Simulation summary

WF6 adsorbed on a full inhibitor layer of acetic acid (bound by AcOH + OH* → C2H3O2* + H2O; 3.4 per nm²), less one molecule per cell, on amorphous SiO2 with 4.1 OH per nm² (1.45 nm² cell, gas at 10 Pa) was studied in transition-state theory on ωB97M-V//r2SCAN+rVV10 (remark: not checked against measurements; one patch of a glass that a learned potential made; the slab has a lower form; with estimated vibrations), where its log10 of the equilibrium fractional coverage by the intact molecule, ignoring reactions (400 °C) equals -9.6.
Within RPBE ΔSCF on r2SCAN+rVV10 geometries, a surface Al atom (bonded to 6 Ru and 3 Al, and to C and Co of the adsorbate; 0.1 Å below the adsorbate-free surface's top heavy atom) beside intact adsorbed dicobalt hexacarbonyl tert-butylacetylene on bare RuAl(110) surface (coverage 1.00 per nm²) (remark: its lab check passed, but had no case like this; its calibration, in a metal, may not carry over; at best metastable, as a reacted form is lower) is found to have a core-level Al 2p3/2 binding energy (from the Fermi level, calibrated to one measured line) of 72.09 eV.